Simulation summary

According to PBEsol, KAgZnSeS (space group P-1) (remark: doubtful: it relaxed to a cell whose proportions differ from the given one's by over 8%) has a lowest Γ-point phonon frequency excluding acoustic modes (imaginary reported as negative) of 17.26 1/cm, an average high-frequency dielectric constant of 5.510 and a long-wavelength refractive index n∞ averaged over polarisation directions of 2.347.
According to r2SCAN, Ga2Al3P3Bi2 (space group Imm2) has a lowest Γ-point phonon frequency excluding acoustic modes (imaginary reported as negative) of 43.26 1/cm, a direction-averaged lattice contribution to the thermal conductivity at 300 K of 14.73 W/(m·K) and a κl,avg (300 K, no isotope scattering) of 14.80 W/(m·K).